According to r2SCAN, Sc$_5$SbS$_4$ (Immm, no. 71) has a volume-normalised absorption cross-section of a small spherical particle in water over 400–700 nm of 28 μm²/μm³ and a volume-normalised absorption cross-section of a small spherical particle in water over 700–1350 nm of 15 μm²/μm³.

According to r2SCAN, MnIr3Al2 (P4/mmm) has a volume-normalised absorption cross-section of a small spherical particle in water over 400–700 nm of 14 μm²/μm³ and a volume-normalised absorption cross-section of a small spherical particle in water over 700–1350 nm of 5.7 μm²/μm³.

At the r2SCAN level, Sc3PtZn3Si2 (P-62m) shows a volume-normalised absorption cross-section of a small spherical particle in water over 400–700 nm of 13 μm²/μm³ and a volume-normalised absorption cross-section of a small spherical particle in water over 700–1350 nm of 5.6 μm²/μm³.

At the r2SCAN level, Zr$_2$NiSn (P2$_1$/m, no. 11) shows a volume-normalised absorption cross-section of a small spherical particle in water over 400–700 nm of 15 μm²/μm³ and a volume-normalised absorption cross-section of a small spherical particle in water over 700–1350 nm of 7.4 μm²/μm³.

At the r2SCAN level, RhIrAl$_2$ (P4/mmm, no. 123) shows a volume-normalised absorption cross-section of a small spherical particle in water over 400–700 nm of 16 μm²/μm³ and a volume-normalised absorption cross-section of a small spherical particle in water over 700–1350 nm of 6.8 μm²/μm³.

According to r2SCAN, Ta$_3$Nb$_3$Sn$_2$ (Pmm2, no. 25) has a volume-normalised absorption cross-section of a small spherical particle in water over 400–700 nm of 11 μm²/μm³ and a volume-normalised absorption cross-section of a small spherical particle in water over 700–1350 nm of 4.5 μm²/μm³.

At the r2SCAN level, Y$_3$Pd$_2$Ga$_4$ (C2/m, no. 12) shows a volume-normalised absorption cross-section of a small spherical particle in water over 400–700 nm of 23 μm²/μm³ and a volume-normalised absorption cross-section of a small spherical particle in water over 700–1350 nm of 5.5 μm²/μm³.

According to r2SCAN+rVV10, NpPo (R-3m, no. 166) has a volume-normalised absorption cross-section of a small spherical particle in water over 400–700 nm of 19 μm²/μm³ and a volume-normalised absorption cross-section of a small spherical particle in water over 700–1350 nm of 10 μm²/μm³.